compound; case; functional; remark; shortest bond length O-Zr [Å]; longest bond length O-Zr [Å]; bond length O-Zr (to the adsorbate) [Å]
hydroxylated m-ZrO2(001) at a bridging OH coverage of 7.5 nm⁻²; "surface O atom (bonded to 2 Zr, and to Zr of the adsorbate; 0.6 Å below the adsorbate-free surface's top heavy atom; one of 2 alike) beside the adsorbed product of the step O-H* + Zr(NEtMe)4 → O-Zr(NEtMe)3* + HNEtMe, coverage 0.93 per nm²"; r2SCAN+rVV10; the product may have lower forms; 2.05; 2.17; 2.17